Computed values

| Formula | Space group | System | Theory | Remark | Result | expt. |
|---|---|---|---|---|---|---|
| VWSn | Cmcm | - | r2SCAN | - | volume per atom 18.4 Å^3/atom | - |
| cadmium sulfide | C2/m | - | r2SCAN+rVV10 | - | calculated density 4.64 g cm⁻³; cohesive energy Ec 2.94 eV per atom | CdS (P63mc): cohesive energy = 2.84 eV per atom (heats of formation); CdS (hexagonal, P63mc): density = 4.82 g/cm³ (298 K) |
| GaAsSe₃ | P3m1 | - | r2SCAN+rVV10 | - | volume per atom 24.4 Å^3/atom | - |
| LaYCdSe₄ | Imma | (001) face | r2SCAN+rVV10 | - | surface energy γ 0.54 J/m² | - |
| BeTiN2 | Pnma | - | HSE06 | - | theoretical band-gap energy 2.33 eV | - |
| Sc2TaGaC2 | P63/mmc | - | r2SCAN | - | E_f -0.79 eV per atom | - |
| Cs5LaBi4Te10 | C2/m | - | HSE06 | - | theoretical band-gap energy 1.69 eV | - |
| ZnCrP2S6 | P21 | - | r2SCAN+rVV10 | - | volume per atom 19.9 Å^3/atom | - |
| Li₆GaAl(O₂)₈ | C2/m | - | r2SCAN | - | maximum atomic magnetic moment μ_max 0.28 μ_B; μ_0M_s 0.22 T; magnitude of the spin polarisation of the Fermi-level density of states 100 %; FM stabilisation energy against the most favourable competing order 11 meV per magnetic atom | - |
| AcZrO2N | Pna21 | - | DD-RSH-CAM with spin-orbit coupling | - | theoretical band-gap energy 3.74 eV | - |
| ZnAl₂SiN₄ | Pmn2₁ | - | r2SCAN | - | calculated density 4.08 g cm⁻³; formation energy with respect to competing phases -6 meV atom⁻¹; cohesive energy Ec 5.36 eV per atom | - |
| CsNaBa₂Hg₂Te₂Se₂F₂ | Cm | - | r2SCAN+rVV10 | - | theoretical direct gap Eg^dir 1.87 eV | - |
| VMoN3 | Cmcm | (112) surface | r2SCAN | - | work function φ 4.29 eV | - |
| Eu₃F₇ | P6₃/m | - | r2SCAN | - | volume per atom 16.9 Å^3/atom | - |
| BiCuCl₄ | P2₁/c | - | r2SCAN | - | calculated density 4.14 g cm⁻³; formation energy with respect to competing phases 25 meV atom⁻¹; cohesive energy Ec 2.82 eV per atom | - |
| Pd₄Te | P4̄2₁c | - | r2SCAN | - | bulk elastic modulus 140 GPa | - |
| La₂Ni₃ | Cmcm | - | r2SCAN | - | bulk elastic modulus 65 GPa | - |
| Co₆GeSi | P3̄m1 | - | r2SCAN | - | magnetic moment 1.04 μB per atom | - |
| Ba₄GeTe₂ | Pbam | - | r2SCAN+rVV10 | - | magnetic moment 0.00 μB per atom | - |
| BiRuO₃(SeO₄) | P3̄ | - | r2SCAN+rVV10 | - | calculated density 5.77 g cm⁻³; formation energy with respect to competing phases 72 meV atom⁻¹; cohesive energy Ec 4.17 eV per atom | - |
| Ba₃Rh₂O₉ | P6₃/mmc | - | r2SCAN | - | bulk elastic modulus 68 GPa | - |
| AlP | P2/m | - | r2SCAN | - | E_f -0.70 eV per atom | AlP (F-43m): formation enthalpy = -166.5 kJ/mol (single crystal, 298 K) |
| In4Se3 | R-3m | - | r2SCAN+rVV10 | - | magnetic moment 0.00 μB per atom | - |
| K₃Ba₇₀(BO₃)₂₄P₂₃ | P3̄m1 | - | r2SCAN | - | E_f -2.46 eV per atom | - |
| Hg₃Al₂Sn₆I₁₆Cl₈ | P1̄ | (001) face | HSE06, with the vacuum from r2SCAN+rVV10 | - | HSE06 electron affinity of the most stable surface 5.58 eV | - |
| Cs3Cu6Ti2ReTe4Se8 | P1 | - | r2SCANh | - | theoretical direct gap Eg^dir 0.57 eV; theoretical band gap with SOC 0.55 eV; calculated density 4.78 g cm⁻³ | - |
| CsBaMnCrN₄ | Pbcm | - | r2SCAN | the magnetic order is undecided | maximum atomic magnetic moment μ_max 1.17 μ_B; μ_0M_s 0.04 T; magnitude of the spin polarisation of the Fermi-level density of states 43 %; FM stabilisation energy against the most favourable competing order -141 meV per magnetic atom | - |
| TiW₂Ga₂B₄ | Immm | - | r2SCAN | - | volume per atom 10.5 Å^3/atom | - |
| B2 strontium oxide | - | - | an estimate of Ce³⁺'s light (r2SCAN+U ΔSCF and a learned potential's force constants) | - | estimated Stokes shift for trivalent cerium 0.31 eV; estimated FWHM of each of the two Ce³⁺ emission bands at 300 K 218 meV | - |
| Pb₃Bi₂₄ThTe₂₄S₄ | R3m | (0001) face | r2SCAN | - | Ead (intact H₂O, r2SCAN) -0.81 eV | - |
| Zr₂Ir | I4/mcm | (111) face | r2SCAN | - | work function φ 3.84 eV | - |
| ScTiCo₂Si₂ | P2₁/m | (101̄) face | r2SCAN | - | work function φ 3.53 eV | - |